Calculated properties

Calculations on an In atom (with a share of the trapped electrons; neighbours O at 2.16, 2.21, 2.29 and 2.62 Å; nearest metal Zn at 3.09 Å; 3.19 Å from the defect) at an O vacancy holding one H (charge -1; as H on metal; the missing O was bonded to 1 In, 1 Ga and 1 Zn; nearest metals Ga at 1.7 Å, Zn at 1.9 Å, Zn at 2.9 Å, In at 3.2 Å and In at 3.6 Å) in amorphous InGaZnO4 of low density (5.24 g/cm³) with LAK ΔSCF on r2SCAN geometries (remark: not checked against measurements; a learned potential made the glass; it may ionize in a larger cell; metals trap two of the electrons, and in HSE06 such forms are almost never as stable as charge +1; without the cell's charged background, about 0.2 eV higher per unit of positive charge) yield a core-level In 3d binding-energy shift (relative to its element's mean in the defect-free film) of -1.23 eV.

With r2SCAN ΔSCF, we obtain for a metal with a share of the trapped electrons at an O vacancy (charge 0) in non-crystalline In–Ga–Zn oxide with [In]:[Ga]:[Zn] = 10:1:1 (remark: not checked against measurements; a learned potential made the glass; most sites may ionize in a larger cell; some sites include a lasting rearrangement of the glass) a core-level In 3d binding-energy shift (relative to its element's mean in the defect-free film, mean over 27 sites where that is In) of -0.31 eV, a core-level In 3d binding-energy shift (relative to its element's mean in the defect-free film, lowest of 27 sites where that is In) of -0.82 eV, a core-level In 3d binding-energy shift (relative to its element's mean in the defect-free film, highest of 27 sites where that is In) of 0.18 eV, a scatter (1σ) of the core-level In 3d binding-energy shift (over 27 sites where that is In) of 0.24 eV, a core-level In 3d binding-energy shift (relative to its element's mean in the defect-free film, mean over the 3 sites where it's bonded to 3 O) of -0.07 eV and a core-level In 3d binding-energy shift (relative to its element's mean in the defect-free film, mean over the 15 sites where it's bonded to 4 O) of -0.37 eV.

Calculations on an In atom (with a share of the trapped electrons; neighbours O at 2.09, 2.10, 2.19 and 2.21 Å; nearest metal Ga at 2.97 Å; 1.91 Å from the defect) at an O vacancy (charge 0; the missing O was bonded to 2 In and 1 Ga; nearest metals Ga at 1.7 Å, In at 1.9 Å, In at 2.0 Å, Ga at 3.7 Å and In at 3.7 Å) in amorphous In-Ga-O with In:Ga = 1:1 with HSE06 ΔSCF on r2SCAN geometries (remark: not checked against measurements; a learned potential made the glass; the structure isn't a minimum in HSE06) yield a core-level In 3d binding-energy shift (relative to its element's mean in the defect-free film) of -0.06 eV.

With r2SCAN ΔSCF on HSE06 geometries, we obtain for an In atom (bonded to 2 O at 2.07 to 2.10 Å and 2 As at 2.65 to 2.67 Å; 0.5 Å into the In0.5Ga0.5As from the interface) in a stack of Al2O3 on cation-terminated In0.5Ga0.5As(001) (remark: atoms' shifts narrowly missed their lab check; one small model of the interface; the alloy is an ordered stand-in) a core-level In 3d binding-energy shift (relative to the mean line inside the In0.5Ga0.5As) of 0.37 eV.

Calculations on an In atom (neighbours O at 2.18, 2.19, 2.21, 2.23 and 2.34 Å; H at 1.86 Å; nearest metal Zn at 3.02 Å; 1.86 Å from the defect) at interstitial H (charge -1; as H on metal; nearest metals In at 1.9 Å, In at 2.1 Å, In at 2.9 Å, In at 3.2 Å and In at 3.7 Å) in non-crystalline In–Ga–Zn oxide with [In]:[Ga]:[Zn] = 3:1:1 with LAK ΔSCF on r2SCAN geometries (remark: not checked against measurements; a learned potential made the glass; usually not the lowest form at this charge; includes a lasting rearrangement of the glass; without the cell's charged background, about 0.2 eV higher per unit of positive charge) yield a core-level In 3d binding-energy shift (relative to its element's mean in the defect-free film) of -0.04 eV.

Calculations on an In atom (with a share of the trapped electrons; neighbours O at 2.13, 2.14, 2.15, 2.24 and 2.49 Å; nearest metal Ga at 2.92 Å; 2.0 Å from the defect) at an O vacancy (charge 0; the missing O was bonded to 2 In and 2 Ga; nearest metals In at 2.0 Å, In at 2.0 Å, Ga at 2.1 Å, Ga at 2.5 Å and Ga at 3.1 Å) in amorphous In-Ga-O with In:Ga = 1:5 with HSE06 ΔSCF on r2SCAN geometries (remark: not checked against measurements; a learned potential made the glass) yield a core-level In 3d binding-energy shift (relative to its element's mean in the defect-free film) of -0.75 eV.

Calculations on an In atom (bonded to 6 O at 2.12 to 2.27 Å; 6.6 Å into the amorphous In3GaZn2O8 from the interface) in a stack of a-HfO$_2$ on a-In$_3$GaZn$_2$O$_8$ with PBEsol ΔSCF on HSE06 geometries (remark: atoms' shifts narrowly missed their lab check; one small model of the interface) yield a core-level In 3d binding-energy shift (relative to the mean line inside the amorphous In3GaZn2O8) of -0.37 eV, an initial-state part of the In 3d shift (relative to the mean line inside the amorphous In3GaZn2O8) of -0.39 eV and a final-state (screening) part of the In 3d shift (relative to the mean line inside the amorphous In3GaZn2O8) of 0.02 eV.

Calculations on an In atom (neighbours O at 2.08, 2.09, 2.10, 2.11 and 2.15 Å; nearest metal Ga at 2.95 Å) in non-crystalline In–Ga–Zn oxide with [In]:[Ga]:[Zn] = 2:1:2 (melt-quench model no. 1, without defects) with LAK ΔSCF on r2SCAN geometries (remark: not checked against measurements; a learned potential made the glass) yield a core-level In 3d binding-energy shift (relative to its element's mean in the defect-free film) of -0.42 eV.

With r2SCAN ΔSCF, we obtain for an In atom (with a share of the trapped electrons; neighbours O at 2.22, 2.33 and 2.38 Å; nearest metal Zn at 3.20 Å; 1.74 Å from the defect) at an O vacancy (charge 0; the missing O was bonded to 2 In and 1 Zn; nearest metals In at 1.7 Å, Zn at 2.0 Å, In at 2.2 Å, In at 3.1 Å and Zn at 3.8 Å) in amorphous In-Zn-O with In:Zn = 1:1 (remark: not checked against measurements; a learned potential made the glass) a core-level In 3d binding-energy shift (relative to its element's mean in the defect-free film) of -0.13 eV.

Calculations on an In atom (bonded to 5 O at 2.10 to 2.21 Å; 6.6 Å into the amorphous InGaZnO4 from the interface) in a stack of a-Al$_2$O$_3$ on a-InGaZnO$_4$ with HSE06 ΔSCF (remark: atoms' shifts narrowly missed their lab check; one small model of the interface) yield a core-level In 3d binding-energy shift (relative to the mean line inside the amorphous InGaZnO4) of -0.19 eV.

Calculations on an In atom (neighbours O at 2.13, 2.15, 2.16 and 2.17 Å; H at 1.89 Å; nearest metal In at 3.25 Å; 1.89 Å from the defect) at an O vacancy holding two H (charge 0; as two H on metals; the missing O was bonded to 4 In; nearest metals In at 2.1 Å, In at 2.4 Å, In at 2.7 Å, In at 2.8 Å and In at 3.5 Å) in In$_2$O$_3$ with an amorphous structure with HSE06 ΔSCF on r2SCAN geometries (remark: not checked against measurements; a learned potential made the glass; includes a lasting rearrangement of the glass) yield a core-level In 3d binding-energy shift (relative to its element's mean in the defect-free film) of 0.57 eV.

With r2SCAN ΔSCF, we obtain for the nearest metal to an H on metal at interstitial H (charge -1) in non-crystalline In–Ga–Zn oxide with [In]:[Ga]:[Zn] = 4:2:3 (remark: not checked against measurements; a learned potential made the glass; without the cell's charged background, about 0.2 eV higher per unit of positive charge; some sites include a lasting rearrangement of the glass; most sites probably have a lower form) a core-level In 3d binding-energy shift (relative to its element's mean in the defect-free film, mean over 14 sites where that is In) of -0.08 eV, a core-level In 3d binding-energy shift (relative to its element's mean in the defect-free film, lowest of 14 sites where that is In) of -0.42 eV, a core-level In 3d binding-energy shift (relative to its element's mean in the defect-free film, highest of 14 sites where that is In) of 0.23 eV, a core-level In 3d binding-energy shift (relative to its element's mean in the defect-free film, mean over the 6 sites where it's bonded to 4 O and 1 H) of -0.07 eV, a core-level In 3d binding-energy shift (relative to its element's mean in the defect-free film, mean over the 8 sites where it's bonded to 5 O and 1 H) of -0.08 eV and a core-level Zn 2p binding-energy shift (relative to its element's mean in the defect-free film, mean over 7 sites where that is Zn) of -0.03 eV.

Calculations on an In atom (with a share of the trapped electrons; neighbours O at 2.10, 2.15, 2.18 and 2.33 Å; nearest metal In at 3.04 Å; 5.82 Å from the defect) at interstitial H (charge -1; as a hydroxyl; nearest metals Ga at 2.4 Å, In at 2.6 Å, In at 2.7 Å, In at 2.8 Å and In at 3.2 Å) in non-crystalline In–Ga–Zn oxide with [In]:[Ga]:[Zn] = 4:1:1 with LAK ΔSCF on r2SCAN geometries (remark: not checked against measurements; a learned potential made the glass; metals trap two of the electrons, and in HSE06 such forms are almost never as stable as charge +1; includes a lasting rearrangement of the glass; without the cell's charged background, about 0.2 eV higher per unit of positive charge) yield a core-level In 3d binding-energy shift (relative to its element's mean in the defect-free film) of -0.51 eV.

Calculations on an In atom (neighbours O at 2.04, 2.18, 2.24 and 2.30 Å; H at 1.81 Å; nearest metal In at 3.31 Å; 1.81 Å from the defect) at an O vacancy holding one H (charge +1; as H on metal; the missing O was bonded to 3 In; nearest metals In at 1.8 Å, In at 2.1 Å, In at 3.5 Å, In at 3.6 Å and In at 3.6 Å) in amorphous In-Zn-O with In:Zn = 2:1 with HSE06 ΔSCF on r2SCAN geometries (remark: not checked against measurements; a learned potential made the glass; includes a lasting rearrangement of the glass; without the cell's charged background, about 0.2 eV higher per unit of positive charge) yield a core-level In 3d binding-energy shift (relative to its element's mean in the defect-free film) of 0.02 eV.

With HSE06 ΔSCF on r2SCAN geometries, we obtain for a metal with a share of the trapped electrons at an O vacancy (charge 0) in amorphous In-Ga-O with In:Ga = 1:2 (remark: not checked against measurements; a learned potential made the glass; some sites include a lasting rearrangement of the glass) a core-level In 3d binding-energy shift (relative to its element's mean in the defect-free film, mean over 8 sites where that is In) of -0.38 eV, a core-level In 3d binding-energy shift (relative to its element's mean in the defect-free film, lowest of 8 sites where that is In) of -0.81 eV, a core-level In 3d binding-energy shift (relative to its element's mean in the defect-free film, highest of 8 sites where that is In) of -0.02 eV, a scatter (1σ) of the core-level In 3d binding-energy shift (over 8 sites where that is In) of 0.26 eV, a core-level In 3d binding-energy shift (relative to its element's mean in the defect-free film, mean over the 3 sites where it's bonded to 3 O) of -0.21 eV and a core-level In 3d binding-energy shift (relative to its element's mean in the defect-free film, mean over the 4 sites where it's bonded to 4 O) of -0.43 eV.

With HSE06 ΔSCF on r2SCAN geometries, we obtain for an In atom (neighbours O at 2.03, 2.11, 2.18, 2.22 and 2.31 Å; nearest metal In at 3.00 Å; 2.0 Å from the defect) at an O vacancy (charge +2; the missing O was bonded to 2 In and 2 Zn; nearest metals In at 2.0 Å, Zn at 2.4 Å, In at 2.5 Å, Zn at 3.2 Å and Zn at 3.3 Å) in non-crystalline In–Ga–Zn oxide with [In]:[Ga]:[Zn] = 1:1:2 (remark: not checked against measurements; a learned potential made the glass; includes a lasting rearrangement of the glass; without the cell's charged background, about 0.2 eV higher per unit of positive charge) a core-level In 3d binding-energy shift (relative to its element's mean in the defect-free film) of 0.46 eV.

Calculations on an In atom (neighbours O at 2.16, 2.17, 2.17 and 2.23 Å; H at 1.76 Å; nearest metal Zn at 3.05 Å; 1.76 Å from the defect) at an O vacancy holding two H (charge +2; as one H on metal and a hydroxyl; the missing O was bonded to 3 In; nearest metals In at 2.1 Å, In at 2.2 Å, In at 2.9 Å, Zn at 3.5 Å and In at 3.6 Å) in amorphous In-Zn oxide (In:Zn = 1:5) with HSE06 ΔSCF on r2SCAN geometries (remark: not checked against measurements; a learned potential made the glass; without the cell's charged background, about 0.2 eV higher per unit of positive charge) yield a core-level In 3d binding-energy shift (relative to its element's mean in the defect-free film) of 0.15 eV.

Calculations on an In atom (with a share of the trapped electrons; neighbours O at 2.15, 2.18, 2.19 and 2.20 Å; nearest metal In at 2.97 Å; 2.79 Å from the defect) at interstitial H (charge -1; as a hydroxyl; nearest metals In at 2.5 Å, In at 2.7 Å, In at 2.7 Å, In at 2.7 Å and In at 2.8 Å) in amorphous In-Ga-O with In:Ga = 3:1 with HSE06 ΔSCF on r2SCAN geometries (remark: not checked against measurements; a learned potential made the glass; it may ionize in a larger cell; metals trap two of the electrons, and in HSE06 such forms are almost never as stable as charge +1; without the cell's charged background, about 0.2 eV higher per unit of positive charge) yield a core-level In 3d binding-energy shift (relative to its element's mean in the defect-free film) of -0.71 eV.

Calculations on an In atom (bonded to 6 O at 2.14 to 2.24 Å; 2.8 Å into the amorphous In3GaZn2O8 from the interface) in a stack of amorphous Al2O3 on amorphous In3GaZn2O8 with r2SCAN ΔSCF on HSE06 geometries (remark: atoms' shifts narrowly missed their lab check; one small model of the interface) yield a core-level In 3d binding-energy shift (relative to the mean line inside the amorphous In3GaZn2O8) of -0.17 eV.

With HSE06 ΔSCF on r2SCAN geometries, we obtain for an In atom (neighbours O at 2.05, 2.12, 2.17, 2.17 and 2.20 Å; nearest metal Zn at 2.96 Å; 2.46 Å from the defect) at an O vacancy (charge +2; the missing O was bonded to 3 In; nearest metals In at 2.3 Å, In at 2.5 Å, In at 3.0 Å, In at 3.2 Å and In at 3.3 Å) in non-crystalline In–Ga–Zn oxide with [In]:[Ga]:[Zn] = 5:1:6 (remark: not checked against measurements; a learned potential made the glass; includes a lasting rearrangement of the glass; without the cell's charged background, about 0.2 eV higher per unit of positive charge) a core-level In 3d binding-energy shift (relative to its element's mean in the defect-free film) of 0.34 eV.

Calculations on an In atom (neighbours O at 2.07, 2.10, 2.15, 2.19 and 2.40 Å; nearest metal Zn at 3.31 Å; 3.0 Å from the defect) at interstitial H (charge +1; as a hydroxyl; nearest metals Zn at 2.3 Å, Zn at 2.3 Å, In at 2.6 Å, Ga at 2.8 Å and In at 3.0 Å) in non-crystalline In–Ga–Zn oxide with [In]:[Ga]:[Zn] = 2:1:1 with LAK ΔSCF on r2SCAN geometries (remark: not checked against measurements; a learned potential made the glass; without the cell's charged background, about 0.2 eV higher per unit of positive charge) yield a core-level In 3d binding-energy shift (relative to its element's mean in the defect-free film) of 0.65 eV.